Calculations on CaZrCl6 (P-31c, trigonal) with r2SCAN+rVV10 shifted to the HSE06 gap yield a refractive index in the long-wavelength limit of 1.86, an electronic contribution to the dielectric constant of 3.44, a refractive index n (λ = 589 nm) of 1.90, an optical anisotropy Δn in the long-wavelength limit of 0.005, a birefringence at 589 nm of 0.006 and a νd of 25. With HSE, we obtain for CaAc2ZrO6 (P2_1/c, monoclinic) a calculated Eg (direct) of 6.16 eV, a calculated band gap in the presence of spin-orbit coupling of 6.04 eV and a calculated lowest direct energy gap with spin–orbit effects of 6.13 eV. With r²SCAN, we obtain for Hf4AlN2 (Cmcm) a hafnium 5d occupation number per atom of 2.8, a centre of gravity of the occupied Hf 5d states with respect to the Fermi energy of -2.94 eV, an aluminum 3p occupation number per atom of 2.4, a centre of gravity of the occupied Al 3p states with respect to the Fermi energy of -2.77 eV, a nitrogen 2p occupation number per atom of 4.1 and a centre of gravity of the occupied N 2p states with respect to the Fermi energy of -5.43 eV. With r²SCAN, we obtain for CoAl3 (P4_2/mnm, tetragonal) a (ρλ)_max (worst transport axis) of 39.6 ×10⁻¹⁶ Ω m². Calculations on La2VPt3Ge4 (P-4m2, tetragonal) with r²SCAN yield an average La Bader charge of 1.62 e, an average V Bader charge of 0.89 e, an average Pt Bader charge of -1.29 e and an average Ge Bader charge of -0.06 e. Calculations on InAl3Te4 (P6_3mc, hexagonal) with r2SCAN+rVV10 yield a basal-plane hole effective mass of 1.4 m_0 and a hole effective mass along the c axis of 0.16 m_0. Calculations on Rb2UBr5F (Cm, monoclinic) with r2SCAN+U yield a net spin moment of 0.22 Bohr magnetons per atom. With r²SCAN, we obtain for CuAu3ZnGa (P2_1/m, monoclinic) an interband part of Im ε(ω) at a photon energy of 0.5 eV of 98, an interband part of Im ε(ω) at a photon energy of 0.75 eV of 75, an interband part of Im ε(ω) at a photon energy of 1 eV of 56, an interband part of Im ε(ω) at a photon energy of 1.25 eV of 34, an interband part of Im ε(ω) at a photon energy of 1.5 eV of 25 and an interband part of Im ε(ω) at a photon energy of 2 eV of 16. With r²SCAN, we obtain for Li3TbBi2S6 (C2/m, monoclinic) a valence-band hole effective mass at an angle of 10° to a of 0.24 m_0, a hole effective mass at 10° from the normal to the ab plane of 0.91 m_0 and a mh* along b of 1.2 m_0. Calculations on the Mössbauer signal from 237Np nuclei in Ca2CoNpO6 (P2_1/c, monoclinic) with r²SCAN yield a Np isomer shift relative to NpAl2 of -61 mm/s. Calculations on Cs3MoF8 (I-42m) with r2SCAN+U yield an average Cs Bader charge of 0.93 e, an average Mo Bader charge of 2.96 e and an average F Bader charge of -0.72 e. Calculations on C20H26Cl4F2N8P4 (P-1, triclinic) with r2SCAN+rVV10 shifted to the HSE06 gap yield a refractive index for 589 nm light polarised at an angle of 49° to the b-axis of 1.66, a refractive index for 589 nm light polarised at an angle of 43° to the b-axis of 1.79 and a n (λ = 589 nm, E at 19° to c) of 1.82. With r²SCAN, we obtain for Sr2Ni2Ir (Immm, orthorhombic) an unscreened Drude plasma frequency ħω_p of 3.58 eV, a minimum principal-axis bare plasma energy ħω_p,min of 1.19 eV, an energy of the lowest plasmon mode of 6.99 eV, a plasmonic FOM (−Re ε/Im ε) at 633 nm of 0.01, an αs (opaque sample) of 48 % and a T_vis of a 10 nm film of 32 %. With HSE, we obtain for Sr6Si2O (P2_1/c, monoclinic) a calculated Eg (direct) of 0.66 eV and a calculated band gap in the presence of spin-orbit coupling of 0.58 eV. Calculations on DyMoB4 (Pbam) with r²SCAN yield a nearest-neighbour spacing d(B–B) of 1.76 Å, a nearest-neighbour bond length d(Mo–B) of 2.36 Å and a nearest-neighbour bond length d(Dy–B) of 2.67 Å. With r2SCAN+U, we obtain for Ba3CrZr2O9 (C2/m, monoclinic) a stiffness coefficient c44 of 106 GPa, a stiffness coefficient c55 of 106 GPa, a stiffness coefficient c66 of 104 GPa, a stiffness coefficient c15 of -0.3 GPa, a stiffness coefficient c25 of 7.3 GPa and a stiffness coefficient c35 of 3.8 GPa.